Simulation summary

Sc2InBN4 (P2/m) by PET-OMat-S (machine-learned potential) (remark: without LO-TO splitting) => highest phonon wavenumber at q = 0 (without LO–TO splitting) 1536 cm^-1
Mo2SSe3, 2D sheet by GFN1-xTB (tight binding) => harmonic average of the effective mass of holes over crystal directions 1.966 m_e